Calculated properties

Task: estimate the DFT-PBE result for K2SrP4O12 in I-4.
Answer: net magnetic moment 0.00 μB/atom

Q: What does DFT-r2SCAN give for FeCoIr2 in Pmma?
A: The net magnetic moment is 0.00 μB/atom.

Task: estimate the HSE06+D3 result for rhombohedral YOF in R-3m.
Answer: net magnetic moment 0.00 μB/atom

Task: estimate the DFT-PBE result for LaMg4Pt2 in P42/mnm.
Answer: net magnetic moment 0.00 μB/atom

Q: What does DFT-r2SCAN give for NaIrP in P4/nmm?
A: The net magnetic moment is 0.00 μB/atom.

Task: estimate the r2SCAN+rVV10 result for NaLaYb2O4 in I4/mmm.
Answer: net magnetic moment 0.00 μB/atom

Task: estimate the DFT-r2SCAN result for Lu2Ag2In in P4/mbm.
Answer: net magnetic moment 0.00 μB/atom

Task: estimate the r2SCAN+rVV10 result for BaAgCuTe2 in P3m1.
Answer: net magnetic moment 0.00 μB/atom

Task: estimate the DFT-r2SCAN result for Cr4Ti4N7 in P4/mmm.
Answer: net magnetic moment 0.00 μB/atom

Task: estimate the DFT-r2SCAN result for Li7Mn7Ni6Ge7 in R3.
Answer: net magnetic moment 1.04 μB/atom

Q: What does r2SCAN+rVV10 give for ordered Cs0.75Rb0.25Te in Pmc21?
A: The net magnetic moment is 0.00 μB/atom.

Q: What does DFT-r2SCAN give for TmAlSi in Cmcm (remark: 4f moments left out)?
A: The net magnetic moment is 0.00 μB/atom.

Task: estimate the vdW-DF-cx result for Bi4SnTe7 in P-3m1.
Answer: net magnetic moment 0.00 μB/atom

Q: What does DFT-r2SCAN give for KReCl4 in P4/mmm?
A: The net magnetic moment is 0.00 μB/atom.

Q: What does DFT-PBE give for MgMn2Co in P4/mmm?
A: The net magnetic moment is 1.83 μB/atom.

Q: What does r2SCAN+D4 give for H7P3O5Cl2 in P1?
A: The net magnetic moment is 0.00 μB/atom.

Q: What does PBE0 give for Cs2NaTlH6 in Fm-3m?
A: The net magnetic moment is 0.00 μB/atom.

Task: estimate the DFT-r2SCAN result for K2Ca2CuO2(CO3)2 in Cmce.
Answer: net magnetic moment 0.00 μB/atom

Q: What does r2SCAN+rVV10 give for KNaPdF4 in Pmmm?
A: The net magnetic moment is 0.00 μB/atom.

Task: estimate the DFT-PBEsol result for ScRh3B in P4/m.
Answer: net magnetic moment 0.00 μB/atom

Task: estimate the r2SCAN+U result for Ca2AlMoO6 in P21/c.
Answer: net magnetic moment 0.10 μB/atom

Task: estimate the r2SCAN+U result for Mg4Co2GeO8 in P4/nmm.
Answer: net magnetic moment 0.00 μB/atom

Q: What does DFT-PBE give for MnF2 in Fd-3m?
A: The net magnetic moment is 0.00 μB/atom.

Q: What does DFT-PBE give for Ti3W3P2 in Fmm2?
A: The net magnetic moment is 0.00 μB/atom.